DFT-PBEsol predicts that a neutral Al vacancy in Ti2AgAl3 [R-3m] (24-atom cell) (remark: doubtful) has a total magnetic moment per cell of 5.751 μB and a maximum atom-resolved spin moment of 0.664 μB.